DFT results

* ZrTiVN3 (space group No. 156), uniaxially strained by -1.6% along [1-100]: DFT (PBEsol) volume 9.7 Å³ per atom